Calculated properties

Within DFT (r2SCAN), Al4Pt3ScLa2 (P-4m2, no. 115) is found to have a lightness (L*) of 78, a CIE 1976 a* coordinate of 0.00, a color parameter b* of 7 and a metric chroma C*ab of 7.

Within r2SCAN+rVV10, Sn2La5Se2 (Cmce, no. 64) is found to have an enthalpy of formation of -1.41 eV atom⁻¹.